First-principles data

Calculations on a Ga-for-Zn substitution (Ga(Zn)) (site 2 of 5) in Cd2Zn5STe6 (space group R3m) (20% Ga doping) with GGA-PBE yield an a of 4.439 Å, a lattice parameter c of 75.04 Å, an average of the 4 shortest interatomic distances from the doping site of 2.647 Å and a change in average atomic volume of 1.813 %.

With LDA, we obtain for a neutral vacant O site (Va(O)) in Föppl-structure LiO (32-atom cell, Li-rich growth conditions) (remark: doubtful: it includes the strain energy of another functional's geometry) a defect formation enthalpy ΔHf of -2.20 eV.

Calculations on InAlO3 (space group R32) with r2SCAN+D3(BJ) yield an atomic volume of 10.5 Å³ per atom.

Calculations on a Pb5S3SeTe(11-20) slab (space group R3m) (4.3 Å thick film) with GGA-PBE yield a CBM depth below vacuum of 3.16 eV.

Calculations on an ordered W0.6Mo0.4Si2(001) slab (space group C2/m) (14.8 Å thick film) with r²SCAN (remark: doubtful: it includes the strain energy of another functional's geometry) yield a surface energy σ of 2.28 J m-2.

Calculations on a neutral vacant Te site (Va(Te)) (site 1 of 6) in Bi2InSbTe6 (space group Cm) (cell size N_atoms = 30) with vdW-DF-cx yield a density of states N(E) averaged over approximately EF ± 0.4 eV of 0.269 states/eV per atom.

With GGA-PBEsol, we obtain for Al3Ga3As2P4 (space group Cm) a hole effective mass (harmonic mean over directions) of 0.218 m0 and an alloy formation enthalpy from the Cm parent compounds AlGaAs2 and AlGaP2 of 1.783 meV per atom.

With GGA-PBE, we obtain for Sc2PCl3 (space group P4/mmm) a formation energy of -1.63 eV per atom.